Simulation summary

compound, system, method, remark, result
Hf0.5Zr0.5O2 (Pca2₁) doped with Ce at 6.25% of the cation sublattice, "(111) film at 0% biaxial strain, one quasi-random Hf15Zr15Ce2O64 cell", r2SCAN, not checked against measurements, "⟨ε^S⟩, static relative permittivity 24.9; out-of-plane static dielectric constant at fixed strain 25.1; ⟨ε∞⟩ 5.01; ε11^S (static, a = long axis) 21.5; ε22^S (static) 27.0; static relative permittivity εr along the polar c-axis at constant strain 26.3"
uncovered (0001) face of cobalt, "O atom (bonded to C, and to 3 Co of the surface) of intact adsorbed MeCHO, coverage 1.19 per nm²", PBEsol ΔSCF on r2SCAN+rVV10 geometries, -, "O 1s binding energy (referenced to the Fermi level, calibrated to one measured line) 531.64 eV"
gas-phase silylation Al(CH3CH(CH3)O)(CH3)2 + SiH4 → Al(SiH3)(CH3)2 + CH3CH(CH3)OH, -, ωB97X-D3(BJ), -, r_Al–Si (new bond in product 1) 2.45 angstrom; MBO(Al–Si) for the new bond in the first product 0.90; net atomic charge of Al in the first product by Hirshfeld partitioning 0.51 e; r_H–O (new bond in product 2) 0.96 angstrom; Mayer bond order (MBO) of the newly formed H–O bond in the second product 0.98
"substrate-free HfO2 film 5 cation layers thick, cut parallel to the (211) plane of the antipolar Pbca crystal", "indexed on a 10.0 × 5.2 × 5.0 Å cell, in-plane lattice relaxed, with areas as cut, bare", r2SCAN+rVV10, not checked against measurements, "out-of-plane distance between metal-ion layers 1 and 2, numbered from each free surface and averaged over the two 2.975 angstrom; out-of-plane distance between metal-ion layers 2 and 3, numbered from each free surface and averaged over the two 2.967 angstrom"
the aqueous oxidation of the Si-Ge bond of SiH2F-GeH3 (a cluster model of SiGe) by H2O2, "3 further explicit waters, etchant at 1 mol/L, multistep oxidation", ωB97M-V/SMD//B3LYP-D4, this method missed its lab check; the change with temperature is unreliable; ωB97M-V's barriers for Ge and SiGe are far above those from measured etch rates, "maximum Gibbs energy rise from the reactants or any minimum to a later transition state at 80 °C 96.3 kJ/mol; log10 k (Eyring, per bond, k in s⁻¹, 80 °C, 1 M etchant) -1.4"
"dehydrated amorphous SiO2 with strained, exposed Si sites and 1.4 free OH/nm²", "C atom (in C2H6N; bonded to 3 H and N; one of 2 alike) of reacted Ta(NMe2)5 (split into C8H24N4Ta (on O) and C2H6N (on Si)), coverage 0.69 per nm²", r2SCAN+rVV10, "one small patch, and a learned potential made the glass; the surface is metastable, as it has a lower form; other products may be lower", smallest bonded C–H distance 1.09 angstrom; longest C–H bond length 1.10 angstrom; bond distance R(C–N) 1.45 angstrom; perpendicular height above the outermost heavy atom of the adsorbate-free substrate 0.5 angstrom
amorphous In-Ga-Zn-O (In:Ga:Zn = 1:3:2), "O atom (bonded to 3 Zn; to 1 Ga and 3 Zn without the defect; 3.46 Å from the defect) at an O vacancy (charge +2; the missing O was bonded to 1 In, 1 Ga and 1 Zn; nearest metals Zn at 2.4 Å, In at 2.9 Å, Ga at 3.2 Å, Ga at 3.3 Å and Ga at 3.4 Å)", HSE06 on r2SCAN geometries, "such values missed their lab check; a learned potential made the glass; the sign means little, as η is near 1", ¹⁷O quadrupolar coupling constant C_Q 2.93 MHz
excess Li atom in non-crystalline SrTiO3, "charge +1, mean over cells", r2SCAN+rVV10 on r2SCAN geometries, not checked against measurements; a learned potential made the glass, ΔE‡ for 10 Å migration from the lowest-energy site 1.45 eV